Computed values

In4P3N in #215; LDA (remark: doubtful: it includes the strain energy of another functional's geometry); energy of mixing from InP and InN in the F-43m structure 101.0 meV/atom